DFT results

crystal & space group & system & functional & remark & pressure coefficient of the transition level's height above the valence band (+2/+1) [meV/GPa] & pressure coefficient of the transition level's depth below the conduction band (+2/+1) [meV/GPa] \\
\hline
α-quartz SiO2 & P3221 & S on O's site next to S on O's site, in its lowest form at each charge & HSE06 & depends on the cell's size; not checked against measurements & 90 & 15 \\